DFT results

Compound, Symmetry, Case, Theory, Remark, Result
fergusonite LuNbO4, #15, "Na atom occupying a Nb lattice site, 1 in 4", r2SCAN+rVV10, -, total spin moment per cell 4 Bohr magnetons; maximum local spin moment 0.789 Bohr magnetons
InNbO4, #13, "La atom occupying a Nb lattice site, 1 in 4", DFT-PBEsol, -, total spin moment per cell 2 Bohr magnetons; maximum local spin moment 0.344 Bohr magnetons
In2Ga4N5As, #143, "neutral In vacancy defect (4-fold site), 36-atom cell", r2SCAN+rVV10, -, total spin moment per cell 3 Bohr magnetons; maximum local spin moment 0.596 Bohr magnetons
Cd3Zn5S4Se4, #156, "neutral Cd vacancy defect (site 2 of 3), 48-atom cell", r2SCAN+D3(BJ), "doubtful: the moment doesn't fit the electron count, so bands are partly filled on this k-mesh", total spin moment per cell 0.750 Bohr magnetons; maximum local spin moment 0.102 Bohr magnetons
Ga2AlAsSe3, #8, "Hg atom occupying an Al lattice site, 1 in 6", DFT (LDA), doubtful, total spin moment per cell 0.007 Bohr magnetons; maximum local spin moment 0.001 Bohr magnetons
B3 BeS, -, "Sn atom occupying a S lattice site, 1 in 16", DFT-PBEsol, -, total spin moment per cell 2 Bohr magnetons; maximum local spin moment 0.226 Bohr magnetons
wurtzite-derived Zn3MoN4, -, "O atom occupying a N lattice site (site 2 of 3), 1 in 16", PBEsol+SOC, -, total spin moment per cell 0.922 Bohr magnetons; maximum local spin moment 0.468 Bohr magnetons; magnitude of the largest atomic orbital magnetic moment 0.036 Bohr magnetons
wurtzite MgTe, -, "Rh atom occupying a Mg lattice site, 1 in 18", r2SCAN+D3(BJ), -, total spin moment per cell 3 Bohr magnetons; maximum local spin moment 1.702 Bohr magnetons
FePt2Ni, #123, "Sn atom occupying a Ni lattice site, 1 in 8", DFT-PBEsol, doubtful, total spin moment per cell 35.37 Bohr magnetons
3R beta-CuCNS, #160, "vanadium atom occupying a Cu lattice site, 25% V", HSE12s, -, total spin moment per cell 4 Bohr magnetons; maximum local spin moment 2.946 Bohr magnetons
Pt2Se3Te, #12, "Cr atom occupying a Pt lattice site (next to 5 Se and 1 Te), 1 in 12", DFT-HSE06, -, total spin moment per cell 2.834 Bohr magnetons; maximum local spin moment 3.135 Bohr magnetons
HgZn7S4Te4, #156, "Bi atom occupying a Te lattice site (site 4 of 4), 1 in 12", DFT-r2SCAN, doubtful, total spin moment per cell 0.240 Bohr magnetons; maximum local spin moment 0.045 Bohr magnetons
La2MnNiO6, #14, "neutral O vacancy defect (site 1 of 3), 40-atom cell", DFT-PBEsol, -, total spin moment per cell 20 Bohr magnetons; maximum local spin moment 3.025 Bohr magnetons
YI3, -, "Hf substituting for Y in a sheet, 1 in 8", DFT-r2SCAN, -, total spin moment per cell 1 Bohr magnetons; maximum local spin moment 0.619 Bohr magnetons
AsOF, Pna21, "neutral F vacancy, 24-atom cell", DFT (LDA), -, total spin moment per cell 1 Bohr magnetons; maximum local spin moment 0.370 Bohr magnetons
Mg3Nb6O11, #164, "Cu atom occupying a Mg lattice site (4-fold site), 1 in 6", MS-PBEl, doubtful, total spin moment per cell 0.341 Bohr magnetons; maximum local spin moment 0.105 Bohr magnetons
Fe3Ni20B6, #225, "neutral O interstitial, 29-atom cell", DFT-HSE06, -, total spin moment per cell 22.07 Bohr magnetons; maximum local spin moment 3.591 Bohr magnetons
KVS2O8, #148, "neutral vanadium interstitial, 36-atom cell", DFT-r2SCAN, -, total spin moment per cell 11 Bohr magnetons; maximum local spin moment 2.303 Bohr magnetons
Mg2VO4, #227, "Mn atom occupying a vanadium lattice site, 1 in 4", DFT-HSE06, -, total spin moment per cell 6 Bohr magnetons; maximum local spin moment 3.720 Bohr magnetons
Ga6AlAs4Sb3, #8, "neutral Ga on the As site (site 1 of 4), 42-atom cell", r2SCAN+D3(BJ), "doubtful: the moment doesn't fit the electron count, so bands are partly filled on this k-mesh", total spin moment per cell 0.629 Bohr magnetons; maximum local spin moment 0.071 Bohr magnetons
cubic Y2O3, Ia-3, "As substituting for O, 1 in 24", AM05, -, total spin moment per cell 1 Bohr magnetons; maximum local spin moment 0.401 Bohr magnetons
VPO5, -, "neutral vanadium vacancy defect in a sheet, 28-atom cell", r2SCAN+D3(BJ), -, total spin moment per cell 1 Bohr magnetons; maximum local spin moment 0.340 Bohr magnetons
BaLaNiRuO6, I-4, "Cr substituting for Ru, 1 in 4", BEEF-vdW, -, total spin moment per cell 17.99 Bohr magnetons; maximum local spin moment 1.950 Bohr magnetons
FeSi-type CoSi, -, "Fe atom occupying a Si lattice site, 1 in 16", SOGGA, "doubtful: the moment doesn't fit the electron count, so bands are partly filled on this k-mesh", total spin moment per cell 4.671 Bohr magnetons; maximum local spin moment 2.779 Bohr magnetons
MgAl2O4, Cmcm, "C substituting for O (next to 3 Al), 2.5% C", DFT-r2SCAN, -, total spin moment per cell 2 Bohr magnetons; maximum local spin moment 1.067 Bohr magnetons
TbAl2, #227, "Y atom occupying a Tb lattice site, 25% Y", DFT-r2SCAN, -, total spin moment per cell 19.41 Bohr magnetons; maximum local spin moment 6.006 Bohr magnetons
InS, #58, "Ti atom occupying an In lattice site, 25% Ti", DFT-r2SCAN, -, total spin moment per cell 1 Bohr magnetons; maximum local spin moment 0.803 Bohr magnetons
NiB4O7, #63, "Ge atom occupying a B lattice site (site 2 of 2), 6.25% Ge", r2SCAN+rVV10, -, total spin moment per cell 7 Bohr magnetons; maximum local spin moment 1.579 Bohr magnetons
BiTaO4, P-1, "Zn substituting for Bi (site 2 of 2), 1 in 4", DFT-PBEsol, "doubtful: the moment doesn't fit the electron count, so bands are partly filled on this k-mesh", total spin moment per cell 0.819 Bohr magnetons; maximum local spin moment 0.134 Bohr magnetons
SiO2, #122, "Li atom occupying a Si lattice site, 25% Li", r2SCAN+SOC, -, total spin moment per cell 3 Bohr magnetons; maximum local spin moment 0.624 Bohr magnetons; magnitude of the largest atomic orbital magnetic moment 0.003 Bohr magnetons
InGaAl2S6, #146, "Cd atom occupying an Al lattice site (site 1 of 2), 1 in 6", optB88-vdW, "doubtful: the moment doesn't fit the electron count, so bands are partly filled on this k-mesh", total spin moment per cell 0.677 Bohr magnetons; maximum local spin moment 0.045 Bohr magnetons
Al3P2As, #115, "neutral Al vacancy defect (site 1 of 4), 48-atom cell", DFT-PBEsol, doubtful, total spin moment per cell 0.184 Bohr magnetons; maximum local spin moment 0.024 Bohr magnetons